Calculated properties

With rev-vdW-DF2, we obtain for the band of the O-H stretch of weakly hydrogen-bonded OH bonded to Si (the higher in wavenumber of 2 such; 4 modes per cell) on hydroxylated (101) face of α-cristobalite SiO<sub>2</sub> with 4.9 OH nm⁻² present as single silanols (slab model with a cell area of 1.6 nm²) an average bond length for the stretching mode of 0.976 Å.